First-principles data

compound & symmetry & system & method & remark & result \\
\hline
MgCd2SeSTe & Cm & - & LDA & doubtful: it includes the strain energy of another functional's geometry & enthalpy of formation -0.70 eV atom⁻¹ \\
RbCrS$_{2}$ (rubidium chromium sulfide) & R3m & - & r2SCAN & - & V/N 21.7 Å³ per atom \\
Al4SeS5 & P1 & - & HSE06 & - & enthalpy of formation -1.17 eV atom⁻¹ \\
ordered Ta$_{0.25}$Nb$_{0.75}$W$_{0.5}$Mo$_{0.5}$ & I4mm & - & PBEsol & - & V/N 16.4 Å³ per atom \\
ordered Cd$_{0.8}$Mg$_{0.2}$Te & R$\bar{3}$m & - & PET-OMAD-S (machine-learned potential) & - & c$_{44}$ 30.83 GPa; Hill-averaged Poisson ratio 0.304; longitudinal wave velocity of the polycrystalline aggregate 3.415 km/s; isotropic aggregate V$_{S}$ 1.811 km/s; θ$_{D}$ from elastic constants 201.5 K \\
Hf4RhAu & P4/mmm & - & PBEsol & - & average DOS within approximately ±0.2 eV of the Fermi level 0.539 states/eV per atom; G$_{H}$ 61.27 GPa; Young's modulus E in the Hill approximation 162.1 GPa; c$_{11}$ 224.5 GPa; c$_{12}$ 116.2 GPa; c$_{13}$ 124.9 GPa \\
1T-PtTe$_{2}$ & - & +0.5% uniaxial strain along [11-20] & PBEsol+SOC & - & average DOS within approximately ±0.2 eV of the Fermi level 0.446 states/eV per atom; Fermi-surface average of v$_{F}$ 5.012 10⁵ m/s \\
ordered Ta$_{0.25}$Nb$_{0.75}$As$_{0.5}$P$_{0.5}$ & Cm & -2.4% biaxial strain in the (001) plane & HSE03+SOC & - & V/N 16.0 Å³ per atom \\
ordered Ga$_{0.25}$Al$_{0.75}$Sb$_{0.5}$As$_{0.5}$ & Pmm2 & - & PBEsol & - & calculated energy gap 0.48 eV \\
intermetallic Zr$_{2}$Sn & P6$_{3}$/mmc & - & LDA+SOC & doubtful & average DOS within approximately ±0.2 eV of the Fermi level 0.436 states/eV per atom \\
intermetallic EuTi$_{2}$Ir$_{2}$ & I4/mmm & - & PBEsol+U & - & average DOS within approximately ±0.2 eV of the Fermi level 0.869 states/eV per atom; degree of spin polarisation around E$_{F}$ 14.00 %; maximum site-projected spin moment 6.707 Bohr magnetons \\
ordered Sr$_{0.5}$Ca$_{1.5}$Pb$_{3}$Ga & R3m & - & r2SCAN & - & lowest optical-branch frequency at the BZ center (negative for an imaginary mode) -31.20 cm⁻¹ \\
K2SrSnS4 & I-42m & -3% biaxial strain in the (001) plane & r2SCAN & without LO-TO splitting & ω$_{max}$(Γ) 335 cm⁻¹ \\
intermetallic WNi$_{3}$Pt & Cm & - & PBEsol & - & longitudinal wave velocity of the polycrystalline aggregate 5.297 km/s; isotropic aggregate V$_{S}$ 2.701 km/s; θ$_{D}$ from elastic constants 390.6 K \\
ordered Ge$_{0.25}$Si$_{0.75}$ & Cc & -3% uniaxial strain along [100] & PET-OMat-S (machine-learned potential) & - & total energy per atom referenced to zero strain 6.367 meV atom⁻¹; uniaxial stress (+ tensile, − compressive) -3.554 GPa \\
In$_{2}$SnTe (indium tin telluride) & I$\bar{4}$2d & - & PET-OMAD-S (machine-learned potential) & - & lowest optical-branch frequency at the BZ center (negative for an imaginary mode) 33.22 cm⁻¹; orientation-averaged phonon thermal conductivity at room temperature 2.889 W m-1 K-1; lattice thermal conductivity perpendicular to the c axis at room temperature 2.971 W m-1 K-1; c-axis phonon thermal conductivity κ$_{ph}$ at room temperature 2.725 W m-1 K-1; isotopically pure lattice thermal conductivity κ$_{pure}$ at room temperature, averaged over x, y and z 2.908 W m-1 K-1 \\